Relaxed structures from a DFT study of Zr on S's site in free-standing monolayer 2H-MoS2

They can include metastable forms and reference structures, such as a clean host or a free molecule. Learned potentials proposed many of the starting structures, and made any amorphous part.

A slab (Mo36S71Zr, charge +1, net moment 1 μB), relaxed in HSE06:
108
Lattice="18.902 0 0 -9.451 16.3696 0 0 0 19" pbc="T T F"
S -0.001 1.818 7.673
S 3.212 1.792 7.771
S 15.732 1.826 7.795
S -1.592 4.56 7.797
S 1.575 4.63 7.755
S -7.827 15.42 7.776
S 7.806 15.419 7.757
S 6.306 1.835 7.883
S 9.451 1.828 7.899
S 12.597 1.83 7.881
S 4.738 4.555 7.867
S 7.881 4.553 7.899
S 11.025 4.552 7.902
S 14.169 4.552 7.881
S -3.163 7.274 7.884
S -0.012 7.31 7.853
S 3.158 7.288 7.873
S 6.305 7.281 7.896
S 9.452 7.276 7.906
S 12.597 7.275 7.904
S -4.735 10 7.903
S -1.589 10.013 7.889
S 1.569 10.015 7.882
S 4.724 10.005 7.892
S 7.875 9.999 7.897
S 11.024 9.998 7.903
S -6.315 12.72 7.888
S -3.159 12.73 7.892
S -0.012 12.737 7.89
S 3.137 12.73 7.881
S 6.294 12.718 7.873
S 9.452 12.718 7.871
S -4.711 15.45 7.863
S -1.579 15.467 7.89
S 1.56 15.466 7.886
S 4.69 15.451 7.851
Mo 18.884 -0.001 9.207
Mo 1.572 2.744 9.2
Mo 15.759 0.005 9.348
Mo -1.521 2.694 9.279
Mo -0.001 5.446 9.349
Mo 3.134 0.01 9.354
Mo 6.287 0.011 9.427
Mo 9.444 0.007 9.441
Mo 12.599 0.006 9.421
Mo 4.703 2.741 9.404
Mo 7.871 2.735 9.445
Mo 11.032 2.732 9.446
Mo 14.201 2.727 9.41
Mo -3.138 5.435 9.412
Mo 3.138 5.444 9.394
Mo 6.296 5.459 9.439
Mo 12.606 5.454 9.447
Mo -1.582 8.183 9.424
Mo 1.57 8.185 9.416
Mo 4.721 8.184 9.438
Mo 14.176 8.178 9.449
Mo -3.16 10.915 9.445
Mo -0.008 10.916 9.436
Mo 3.145 10.916 9.435
Mo 6.299 10.917 9.439
Mo 9.447 10.917 9.443
Mo -4.742 13.648 9.43
Mo -1.587 13.648 9.44
Mo 1.569 13.646 9.434
Mo 4.722 13.644 9.416
Mo 7.879 13.658 9.396
Mo 11.003 13.657 9.41
Mo 9.451 5.458 9.454
Mo 7.874 8.186 9.451
Mo 11.025 8.184 9.456
Mo 12.593 10.915 9.45
S 3.032 1.821 10.932
S 15.864 1.804 10.902
S 1.504 4.45 10.886
S -1.506 4.454 10.903
S -0.003 7.243 10.939
S -4.766 15.485 10.948
S 4.751 15.478 10.938
S -7.939 15.568 10.937
S 7.92 15.568 10.888
S 6.269 1.831 10.971
S 9.451 1.822 10.992
S 12.632 1.819 10.974
S 4.699 4.548 10.96
S 7.867 4.55 10.996
S 11.033 4.545 10.999
S 14.202 4.531 10.972
S -3.136 7.248 10.977
S 3.131 7.252 10.963
S 6.291 7.276 10.992
S 9.448 7.276 11.004
S 12.606 7.27 11.001
S -4.729 10.002 10.996
S -1.579 9.997 10.983
S 1.569 9.997 10.977
S 4.719 10.007 10.985
S 7.87 10.012 10.993
S 11.019 10.01 11
S -3.167 12.742 10.986
S -0.007 12.736 10.984
S 3.152 12.741 10.977
S -6.327 12.755 10.975
S 6.31 12.76 10.964
S 9.435 12.756 10.964
S -1.592 15.47 10.984
S 1.578 15.467 10.98
Zr 0.444 1.577 11.327

A slab (Mo36S71Zr), relaxed in HSE06:
108
Lattice="18.902 0 0 -9.451 16.3696 0 0 0 19" pbc="T T F"
S 0.004 1.816 7.7
S 3.226 1.782 7.831
S 15.686 1.784 7.832
S -1.577 4.62 7.831
S 1.586 4.62 7.83
S -7.808 15.414 7.832
S 7.819 15.415 7.832
S 0.004 7.319 7.929
S -4.68 15.434 7.93
S 4.69 15.434 7.93
S 6.319 1.823 7.963
S 9.456 1.821 7.988
S 12.592 1.823 7.963
S 7.885 4.547 7.99
S 11.027 4.547 7.99
S 4.742 4.55 7.951
S 14.169 4.551 7.952
S -3.159 7.281 7.963
S 3.168 7.281 7.961
S 6.31 7.275 7.989
S 9.456 7.272 7.999
S 12.601 7.275 7.99
S -4.725 9.999 7.988
S -1.575 10.012 7.974
S 1.584 10.012 7.973
S 4.734 9.999 7.987
S 7.881 9.996 7.989
S 11.031 9.996 7.99
S -6.295 12.714 7.963
S -3.138 12.72 7.974
S 0.005 12.729 7.98
S 3.148 12.72 7.974
S 6.305 12.714 7.962
S 9.456 12.717 7.952
S -1.559 15.455 7.974
S 1.568 15.456 7.974
Mo 0.006 0.02 9.267
Mo -1.553 2.715 9.265
Mo 1.562 2.715 9.262
Mo 3.154 -0.001 9.41
Mo 15.758 -0.001 9.41
Mo 0.004 5.451 9.409
Mo 6.305 -0.001 9.504
Mo 12.607 -0.001 9.504
Mo 4.705 2.722 9.475
Mo 7.875 2.726 9.532
Mo 11.037 2.726 9.533
Mo 14.206 2.723 9.476
Mo -3.131 5.433 9.475
Mo 3.14 5.434 9.473
Mo 6.299 5.45 9.527
Mo 12.613 5.45 9.529
Mo 9.456 5.453 9.544
Mo -4.718 8.177 9.532
Mo -1.571 8.18 9.504
Mo 1.581 8.18 9.503
Mo 4.728 8.177 9.531
Mo 7.88 8.182 9.543
Mo 11.031 8.182 9.544
Mo -6.299 10.915 9.532
Mo -3.146 10.91 9.53
Mo 0.005 10.909 9.526
Mo 3.156 10.91 9.529
Mo 6.309 10.915 9.531
Mo 9.456 10.918 9.528
Mo -4.722 13.639 9.504
Mo -1.571 13.639 9.526
Mo 1.581 13.639 9.526
Mo 4.732 13.639 9.504
Mo -7.881 13.662 9.476
Mo 7.89 13.662 9.475
Mo 0.005 16.368 9.53
S 3.008 1.804 10.957
S 15.903 1.805 10.956
S -1.488 4.422 10.956
S 1.498 4.423 10.955
S 4.694 4.524 11.038
S 14.217 4.524 11.04
S 0.005 7.229 11.015
S 3.135 7.236 11.049
S 9.455 12.77 11.04
S -4.757 15.479 11.016
S 4.767 15.479 11.016
S -7.933 15.59 10.958
S 7.943 15.589 10.956
S 6.264 1.817 11.051
S 9.456 1.816 11.079
S 12.648 1.817 11.051
S 7.869 4.54 11.084
S 11.042 4.54 11.084
S -3.125 7.236 11.051
S 6.296 7.265 11.083
S 9.455 7.273 11.093
S 12.616 7.265 11.084
S -4.72 10.001 11.079
S -1.569 9.988 11.069
S 1.579 9.988 11.068
S 4.73 10.001 11.078
S 7.882 10.013 11.083
S 11.029 10.013 11.084
S -3.155 12.736 11.069
S 0.005 12.729 11.074
S 3.166 12.736 11.068
S -6.317 12.764 11.051
S 6.327 12.764 11.05
S -1.582 15.462 11.069
S 1.592 15.462 11.069
Zr 0.008 1.826 11.3

A slab (Mo36S71Zr, charge -1, net moment 1 μB), relaxed in HSE06:
108
Lattice="18.902 0 0 -9.451 16.3696 0 0 0 19" pbc="T T F"
S 0.01 1.819 7.694
S 3.223 1.784 7.8
S 15.714 1.807 7.824
S -1.584 4.586 7.825
S 1.565 4.624 7.791
S -7.791 15.407 7.778
S 7.793 15.416 7.77
S 6.351 1.801 7.883
S 9.467 1.816 7.936
S 12.6 1.824 7.924
S 7.885 4.547 7.928
S 11.03 4.545 7.942
S 14.171 4.548 7.918
S 4.734 4.567 7.871
S -3.16 7.277 7.924
S -0.009 7.323 7.884
S 3.153 7.292 7.902
S 6.303 7.283 7.922
S 9.454 7.272 7.941
S 12.602 7.272 7.944
S -4.725 9.999 7.944
S -1.583 10.02 7.933
S 1.572 10.021 7.924
S 4.722 10.005 7.927
S 7.872 9.996 7.927
S 11.03 9.994 7.935
S -6.291 12.713 7.915
S -3.148 12.732 7.938
S -0.004 12.735 7.938
S 3.137 12.728 7.923
S 6.289 12.716 7.902
S 9.449 12.713 7.888
S -4.699 15.448 7.907
S 4.685 15.445 7.885
S -1.563 15.453 7.933
S 1.565 15.458 7.931
Mo 1.579 2.725 9.239
Mo 9.463 16.343 9.197
Mo -1.531 2.699 9.29
Mo 3.124 0.01 9.394
Mo 15.747 0.006 9.373
Mo 4.748 2.718 9.359
Mo 14.204 2.723 9.446
Mo -3.136 5.435 9.444
Mo 3.127 5.45 9.418
Mo -0.012 5.465 9.376
Mo 11.013 13.647 9.418
Mo 7.879 13.657 9.411
Mo 6.306 0 9.463
Mo 9.454 -0.001 9.485
Mo 12.603 -0.001 9.463
Mo 7.881 2.723 9.468
Mo 11.037 2.725 9.486
Mo 6.291 5.458 9.453
Mo 9.452 5.454 9.485
Mo 12.609 5.45 9.485
Mo -4.722 8.178 9.488
Mo -1.577 8.189 9.462
Mo 1.573 8.191 9.452
Mo 4.72 8.183 9.468
Mo 7.872 8.184 9.48
Mo 11.026 8.183 9.49
Mo -3.154 10.917 9.489
Mo -0.002 10.916 9.482
Mo 3.148 10.916 9.475
Mo 6.299 10.917 9.469
Mo 9.447 10.915 9.466
Mo 12.598 10.914 9.482
Mo -4.734 13.646 9.469
Mo -1.574 13.643 9.488
Mo 1.575 13.642 9.482
Mo 4.725 13.642 9.451
S 15.884 1.802 10.936
S -1.499 4.444 10.93
S 1.504 4.458 10.895
S -7.949 15.548 10.926
S 7.939 15.578 10.892
S 6.258 1.828 10.992
S 9.45 1.82 11.03
S 12.64 1.815 11.013
S 4.687 4.507 10.958
S 7.856 4.543 11.014
S 11.032 4.542 11.034
S 14.21 4.527 11.006
S -3.13 7.244 11.012
S 0.002 7.247 10.974
S 3.133 7.246 10.993
S 6.287 7.263 11.017
S 9.445 7.273 11.033
S 12.606 7.268 11.036
S -4.728 10.003 11.034
S -1.575 9.996 11.026
S 1.576 9.994 11.019
S 4.725 10.002 11.019
S 7.873 10.011 11.02
S 11.017 10.013 11.027
S -3.164 12.743 11.03
S 0.003 12.733 11.033
S 3.162 12.738 11.019
S -6.33 12.759 11.003
S 6.321 12.762 10.991
S 9.44 12.762 10.978
S -4.763 15.495 10.979
S -1.583 15.467 11.028
S 1.587 15.464 11.026
S 4.76 15.475 10.973
S 2.814 1.774 11.064
Zr 0.226 1.591 11.306

A slab (Mo36S71Zr), relaxed in HSE06:
108
Lattice="18.902 0 0 -9.451 16.3696 0 0 0 19" pbc="T T F"
S 0.001 1.815 7.7
S 3.22 1.783 7.831
S 15.685 1.783 7.832
S -1.58 4.619 7.832
S 1.583 4.62 7.831
S -7.812 15.413 7.831
S 7.814 15.413 7.831
S 0.001 7.318 7.929
S -4.684 15.433 7.929
S 4.686 15.434 7.929
S 6.315 1.822 7.963
S 9.452 1.82 7.988
S 12.589 1.823 7.963
S 7.881 4.547 7.99
S 11.023 4.547 7.99
S 4.738 4.55 7.952
S 14.166 4.55 7.952
S -3.162 7.28 7.963
S 3.164 7.28 7.963
S 6.307 7.274 7.99
S 9.452 7.272 7.999
S 12.598 7.274 7.99
S -4.728 9.998 7.988
S -1.578 10.011 7.974
S 1.58 10.011 7.974
S 4.731 9.998 7.988
S 7.878 9.995 7.99
S 11.027 9.995 7.99
S -6.299 12.713 7.962
S -3.142 12.719 7.974
S 0.001 12.728 7.98
S 3.144 12.72 7.974
S 6.301 12.713 7.963
S 9.452 12.715 7.951
S -1.562 15.455 7.974
S 1.565 15.455 7.974
Mo 0.001 0.018 9.264
Mo -1.555 2.714 9.266
Mo 1.558 2.714 9.264
Mo 0.001 5.451 9.409
Mo -6.301 16.367 9.409
Mo 6.303 16.367 9.409
Mo 4.701 2.722 9.475
Mo 7.871 2.725 9.532
Mo 11.033 2.725 9.532
Mo 14.203 2.722 9.476
Mo -3.134 5.432 9.475
Mo 3.136 5.433 9.475
Mo 6.295 5.449 9.528
Mo 12.609 5.449 9.529
Mo 9.452 5.452 9.544
Mo -4.722 8.176 9.532
Mo -1.574 8.18 9.504
Mo 1.577 8.179 9.504
Mo 4.724 8.176 9.532
Mo 7.876 8.182 9.544
Mo 11.028 8.182 9.544
Mo -6.303 10.914 9.532
Mo -3.15 10.909 9.529
Mo 0.001 10.909 9.526
Mo 3.152 10.909 9.529
Mo 6.305 10.914 9.532
Mo 9.452 10.918 9.528
Mo -4.726 13.638 9.504
Mo -1.575 13.638 9.526
Mo 1.577 13.638 9.526
Mo 4.729 13.638 9.504
Mo -7.885 13.661 9.475
Mo 7.887 13.661 9.475
Mo -3.15 16.367 9.504
Mo 0.001 16.367 9.53
Mo 3.153 16.367 9.504
S 3.005 1.804 10.956
S 15.899 1.804 10.956
S -1.491 4.423 10.956
S 1.493 4.422 10.955
S 4.691 4.523 11.04
S 14.213 4.523 11.04
S 0.001 7.229 11.016
S 9.452 12.77 11.039
S -4.762 15.478 11.016
S 4.764 15.478 11.016
S -7.938 15.589 10.955
S 7.941 15.589 10.955
S 6.26 1.816 11.05
S 9.452 1.815 11.079
S 12.644 1.816 11.051
S 7.865 4.539 11.084
S 11.039 4.539 11.084
S -3.129 7.235 11.051
S 3.131 7.235 11.051
S 6.292 7.264 11.084
S 9.452 7.272 11.093
S 12.612 7.264 11.084
S -4.724 10 11.079
S -1.573 9.988 11.069
S 1.575 9.987 11.069
S 4.726 10 11.079
S 7.879 10.012 11.084
S 11.026 10.012 11.084
S -3.159 12.736 11.069
S 0.001 12.728 11.074
S 3.162 12.736 11.069
S -6.321 12.764 11.05
S 6.323 12.764 11.05
S -1.586 15.462 11.069
S 1.588 15.462 11.069
Zr 0.005 1.813 11.3

A slab (Mo36S71Zr, charge +1, net moment 1 μB), relaxed in rev-vdW-DF2:
108
Lattice="19.0201 0 0 -9.5101 16.4719 0 0 0 19" pbc="T T F"
S 0.004 1.828 7.66
S 1.591 4.656 7.747
S 7.86 15.511 7.748
S 3.235 1.801 7.767
S 15.834 1.837 7.794
S -1.599 4.586 7.795
S -7.87 15.516 7.771
S 6.351 1.844 7.884
S 9.514 1.838 7.903
S 12.679 1.84 7.884
S 4.773 4.581 7.866
S 7.935 4.579 7.902
S 11.099 4.578 7.906
S 14.261 4.578 7.883
S -3.179 7.317 7.886
S 3.183 7.332 7.873
S 6.349 7.323 7.898
S 9.516 7.318 7.91
S 12.68 7.318 7.908
S -0.008 7.353 7.852
S -4.76 10.059 7.906
S -1.595 10.074 7.891
S 1.584 10.076 7.883
S 4.759 10.064 7.894
S 7.928 10.059 7.899
S 11.097 10.057 7.905
S -6.347 12.796 7.888
S -3.174 12.808 7.896
S -0.007 12.815 7.894
S 3.161 12.807 7.883
S 6.337 12.795 7.873
S 9.515 12.795 7.869
S -4.735 15.544 7.865
S 4.723 15.547 7.851
S -1.584 15.561 7.894
S 1.573 15.561 7.889
Mo 19.003 -0.002 9.216
Mo 1.582 2.761 9.212
Mo -1.517 2.705 9.296
Mo 3.156 0.009 9.372
Mo 12.683 0.005 9.443
Mo 15.866 0.006 9.364
Mo 14.296 2.74 9.431
Mo 4.734 2.753 9.422
Mo -3.15 5.466 9.433
Mo 0.002 5.474 9.364
Mo 3.159 5.473 9.411
Mo -1.588 8.231 9.445
Mo 1.585 8.233 9.437
Mo 4.757 13.728 9.436
Mo 7.934 13.745 9.412
Mo 11.077 13.743 9.426
Mo 6.33 0.009 9.45
Mo 9.508 0.005 9.466
Mo 7.924 2.75 9.469
Mo 11.106 2.747 9.47
Mo 6.339 5.49 9.461
Mo 9.515 5.49 9.478
Mo 12.69 5.485 9.471
Mo -4.751 8.226 9.473
Mo 4.755 8.232 9.46
Mo 7.928 8.235 9.473
Mo 11.098 8.233 9.48
Mo -3.175 10.981 9.468
Mo -0.004 10.981 9.458
Mo 3.169 10.982 9.456
Mo 6.343 10.984 9.461
Mo 9.51 10.983 9.464
Mo 12.675 10.981 9.473
Mo -4.768 13.731 9.452
Mo -1.593 13.731 9.463
Mo 1.584 13.73 9.457
S 15.976 1.813 10.942
S -1.507 4.473 10.943
S 1.515 4.472 10.923
S 7.978 15.67 10.924
S 3.051 1.831 10.97
S 6.308 1.841 11.013
S 9.514 1.832 11.036
S 12.718 1.828 11.017
S 4.729 4.572 10.999
S 7.919 4.576 11.04
S 11.107 4.571 11.043
S 14.299 4.556 11.013
S -3.149 7.288 11.019
S 0.002 7.28 10.978
S 3.154 7.291 11.003
S 6.334 7.318 11.034
S 9.511 7.32 11.047
S 12.689 7.312 11.045
S -4.755 10.062 11.039
S -1.584 10.056 11.025
S 1.583 10.055 11.019
S 4.753 10.067 11.027
S 7.924 10.073 11.035
S 11.091 10.071 11.042
S -6.366 12.835 11.016
S -3.184 12.82 11.029
S -0.001 12.813 11.026
S 3.178 12.819 11.018
S 6.357 12.841 11.003
S 9.499 12.837 11.002
S -4.795 15.581 10.99
S -1.599 15.565 11.028
S 1.595 15.562 11.024
S 4.791 15.576 10.977
S -7.987 15.665 10.973
Zr 0.426 1.593 11.34

A slab (Mo36S71Zr), relaxed in rev-vdW-DF2:
108
Lattice="19.0201 0 0 -9.5101 16.4719 0 0 0 19" pbc="T T F"
S 0 1.83 7.682
S 3.236 1.799 7.812
S 15.785 1.8 7.815
S -1.591 4.647 7.815
S 1.591 4.649 7.813
S -7.865 15.515 7.813
S 7.865 15.515 7.813
S 6.353 1.837 7.944
S 12.667 1.837 7.945
S 4.765 4.581 7.933
S 14.256 4.581 7.935
S -3.182 7.328 7.946
S 3.182 7.329 7.945
S 0 7.367 7.912
S -6.339 12.796 7.945
S 6.339 12.797 7.945
S 9.51 12.8 7.934
S -4.715 15.534 7.911
S 4.716 15.534 7.912
S 9.51 1.835 7.971
S 7.929 4.578 7.973
S 11.092 4.578 7.973
S 6.344 7.323 7.973
S 9.51 7.321 7.982
S 12.676 7.322 7.974
S -4.759 10.064 7.972
S -1.589 10.077 7.957
S 1.589 10.077 7.957
S 4.759 10.064 7.971
S 7.926 10.062 7.973
S 11.095 10.062 7.974
S -3.163 12.802 7.957
S 0 12.811 7.963
S 3.163 12.802 7.957
S -1.573 15.555 7.956
S 1.574 15.555 7.957
Mo 0.001 0.024 9.268
Mo -1.563 2.733 9.271
Mo 1.565 2.733 9.267
Mo 3.166 0.002 9.41
Mo 15.854 0.002 9.412
Mo 0 5.486 9.412
Mo 6.338 0.002 9.506
Mo 9.51 0.001 9.533
Mo 12.682 0.001 9.507
Mo 4.727 2.74 9.476
Mo 7.918 2.745 9.535
Mo 11.102 2.745 9.536
Mo 14.294 2.74 9.478
Mo -3.151 5.469 9.478
Mo 3.151 5.469 9.476
Mo 6.332 5.486 9.531
Mo 9.51 5.49 9.547
Mo 12.688 5.486 9.532
Mo -4.752 8.23 9.536
Mo -1.585 8.234 9.507
Mo 1.585 8.234 9.507
Mo 4.752 8.23 9.535
Mo 7.924 8.236 9.547
Mo 11.096 8.236 9.548
Mo -6.343 10.987 9.536
Mo -3.171 10.981 9.533
Mo 0 10.98 9.529
Mo 3.171 10.981 9.533
Mo 6.343 10.987 9.536
Mo 9.51 10.991 9.531
Mo -4.757 13.727 9.506
Mo -1.586 13.727 9.529
Mo 1.586 13.727 9.529
Mo 4.757 13.728 9.507
Mo -7.934 13.754 9.477
Mo 7.934 13.754 9.477
S 3.022 1.818 10.98
S 15.999 1.818 10.981
S -1.5 4.452 10.982
S 1.501 4.452 10.979
S 0 7.276 11.039
S -4.794 15.579 11.038
S 4.794 15.579 11.039
S -7.989 15.692 10.981
S 7.99 15.691 10.979
S 6.296 1.831 11.073
S 9.51 1.83 11.102
S 12.724 1.831 11.074
S 4.717 4.553 11.061
S 7.913 4.571 11.107
S 11.107 4.571 11.107
S 14.303 4.553 11.062
S -3.149 7.282 11.074
S 3.149 7.282 11.073
S 6.33 7.312 11.107
S 9.51 7.321 11.117
S 12.69 7.313 11.108
S -4.755 10.067 11.103
S -1.583 10.053 11.092
S 1.583 10.053 11.092
S 4.754 10.066 11.102
S 7.927 10.079 11.107
S 11.093 10.079 11.107
S -6.363 12.849 11.074
S -3.181 12.82 11.092
S 0 12.812 11.096
S 3.181 12.82 11.092
S 6.363 12.849 11.073
S 9.51 12.856 11.061
S -1.597 15.562 11.092
S 1.597 15.562 11.092
Zr 0.009 1.828 11.318

A slab (Mo36S71Zr, charge -1, net moment 1 μB), relaxed in r2SCAN+rVV10:
108
Lattice="19.0338 0 0 -9.5169 16.4837 0 0 0 19" pbc="T T F"
S -0.001 1.829 7.695
S 3.242 1.793 7.832
S 15.795 1.795 7.835
S -1.594 4.65 7.834
S 1.591 4.653 7.833
S -7.871 15.522 7.835
S 7.87 15.524 7.837
S 0.001 7.371 7.94
S -4.716 15.539 7.939
S 4.719 15.54 7.94
S 6.361 1.833 7.973
S 9.521 1.832 8.003
S 12.676 1.836 7.975
S 4.772 4.581 7.958
S 7.936 4.579 8.005
S 11.1 4.578 8.006
S 14.266 4.582 7.964
S -3.185 7.33 7.976
S 3.186 7.333 7.973
S 6.35 7.324 8.005
S 9.519 7.323 8.016
S 12.685 7.326 8.007
S -4.761 10.067 8.005
S -1.59 10.082 7.99
S 1.591 10.08 7.989
S 4.765 10.068 8.003
S 7.933 10.066 8.006
S 11.104 10.064 8.007
S -6.343 12.802 7.976
S -3.164 12.806 7.99
S 0.002 12.817 7.997
S 3.166 12.808 7.989
S 6.345 12.801 7.975
S 9.52 12.805 7.963
S -1.574 15.562 7.989
S 1.575 15.561 7.989
Mo 0 0.025 9.273
Mo -1.564 2.733 9.272
Mo 1.565 2.732 9.264
Mo 15.865 0 9.422
Mo -0.005 5.485 9.421
Mo -6.351 16.48 9.421
Mo 6.343 -0.001 9.521
Mo 12.694 -0.001 9.523
Mo 4.731 2.738 9.486
Mo 14.308 2.736 9.49
Mo -3.149 5.468 9.49
Mo 3.156 5.468 9.486
Mo 6.335 5.484 9.546
Mo 12.698 5.487 9.549
Mo -1.585 8.234 9.523
Mo 1.589 8.234 9.522
Mo 0.002 10.983 9.548
Mo 9.519 10.996 9.549
Mo -4.761 13.735 9.523
Mo -1.586 13.734 9.547
Mo 1.59 13.733 9.548
Mo 4.764 13.734 9.523
Mo -7.939 13.763 9.49
Mo 7.942 13.762 9.49
Mo 7.925 2.742 9.551
Mo 11.113 2.745 9.552
Mo 9.518 5.49 9.565
Mo -4.754 8.231 9.555
Mo 4.756 8.232 9.552
Mo 7.931 8.239 9.566
Mo 11.105 8.239 9.567
Mo -6.347 10.992 9.554
Mo -3.173 10.985 9.552
Mo 3.174 10.985 9.551
Mo 6.351 10.992 9.553
Mo 0.001 16.481 9.55
S 3.016 1.818 10.971
S 16.017 1.817 10.974
S -1.499 4.446 10.977
S 1.499 4.445 10.971
S 0.003 7.274 11.038
S -4.798 15.589 11.038
S 4.801 15.588 11.039
S -8 15.705 10.977
S 7.998 15.704 10.973
S 6.298 1.829 11.072
S 9.52 1.828 11.104
S 12.737 1.83 11.075
S 4.719 4.55 11.058
S 7.917 4.57 11.108
S 11.117 4.569 11.111
S 14.319 4.551 11.061
S -3.149 7.28 11.076
S 3.152 7.281 11.073
S 6.334 7.311 11.108
S 9.518 7.322 11.121
S 12.7 7.314 11.112
S -4.757 10.069 11.107
S -1.584 10.055 11.096
S 1.586 10.053 11.095
S 4.761 10.07 11.105
S 7.934 10.085 11.11
S 11.101 10.083 11.111
S -3.184 12.825 11.095
S 0.002 12.817 11.101
S 3.186 12.826 11.095
S -6.369 12.858 11.076
S 6.371 12.856 11.075
S 9.52 12.866 11.061
S -1.6 15.572 11.094
S 1.6 15.57 11.095
Zr 0.019 1.842 11.305

A slab (Mo36S71Zr, charge -1, net moment 1 μB), relaxed in rev-vdW-DF2:
108
Lattice="19.0201 0 0 -9.5101 16.4719 0 0 0 19" pbc="T T F"
S 0.001 1.826 7.67
S 3.245 1.793 7.776
S 15.806 1.814 7.81
S -1.595 4.619 7.808
S 1.58 4.648 7.787
S -7.851 15.505 7.772
S 7.853 15.516 7.779
S 6.361 1.834 7.913
S 9.511 1.833 7.945
S 12.67 1.837 7.925
S 4.765 4.569 7.908
S 7.926 4.577 7.948
S 11.09 4.577 7.948
S 14.254 4.579 7.911
S -3.181 7.324 7.921
S 3.18 7.325 7.918
S 6.341 7.323 7.944
S 12.674 7.319 7.947
S -0.004 7.364 7.884
S -4.758 10.061 7.943
S -1.589 10.077 7.931
S 1.588 10.075 7.929
S 4.756 10.062 7.942
S 7.921 10.059 7.943
S 11.092 10.06 7.946
S -6.334 12.793 7.912
S -3.161 12.806 7.929
S 0.005 12.808 7.935
S 3.162 12.803 7.929
S 6.336 12.796 7.916
S 9.511 12.798 7.9
S -4.706 15.529 7.878
S 4.715 15.537 7.888
S -1.574 15.551 7.93
S 1.573 15.554 7.933
S 9.509 7.318 7.954
Mo 0.012 -0.001 9.224
Mo 1.583 2.724 9.235
Mo -1.545 2.721 9.284
Mo 3.163 0.007 9.382
Mo 15.847 0.009 9.392
Mo 4.735 2.715 9.438
Mo -0.014 5.491 9.391
Mo 3.146 5.466 9.449
Mo -7.927 13.748 9.436
Mo 7.933 13.754 9.445
Mo 6.34 0.006 9.477
Mo 9.507 -0.002 9.507
Mo 12.682 -0.001 9.483
Mo 7.919 2.743 9.508
Mo 11.1 2.743 9.511
Mo 14.296 2.741 9.457
Mo -3.154 5.466 9.455
Mo 6.328 5.489 9.5
Mo 9.507 5.49 9.52
Mo 12.687 5.484 9.507
Mo -4.752 8.228 9.508
Mo -1.585 8.234 9.481
Mo 1.585 8.233 9.479
Mo 4.749 8.23 9.506
Mo 7.923 8.234 9.519
Mo 11.093 8.236 9.519
Mo -6.343 10.986 9.505
Mo -3.171 10.984 9.505
Mo 0.001 10.979 9.502
Mo 3.169 10.98 9.504
Mo 6.34 10.985 9.505
Mo 9.502 10.99 9.499
Mo -4.76 13.727 9.475
Mo -1.579 13.721 9.502
Mo 1.586 13.725 9.503
Mo 4.756 13.725 9.479
S 1.495 4.448 10.938
S 7.992 15.691 10.939
S 2.962 1.797 10.996
S 12.723 1.83 11.049
S 15.994 1.821 10.966
S -1.511 4.46 10.962
S 4.711 4.537 11.027
S 14.301 4.554 11.041
S -3.149 7.283 11.048
S 0 7.28 11.015
S 3.147 7.278 11.044
S -6.363 12.848 11.042
S 6.365 12.849 11.042
S 9.513 12.859 11.029
S -4.792 15.579 11.007
S 4.792 15.575 11.015
S -7.992 15.718 10.979
S 6.299 1.826 11.051
S 9.508 1.826 11.077
S 7.907 4.571 11.076
S 11.104 4.571 11.081
S 6.326 7.312 11.079
S 9.509 7.32 11.09
S 12.688 7.313 11.079
S -4.755 10.067 11.073
S -1.585 10.054 11.064
S 1.584 10.052 11.065
S 4.753 10.065 11.073
S 7.924 10.079 11.078
S 11.089 10.081 11.074
S -3.182 12.821 11.062
S 0.005 12.807 11.074
S 3.181 12.817 11.065
S -1.6 15.56 11.064
S 1.595 15.56 11.065
Zr 0.198 1.676 11.33
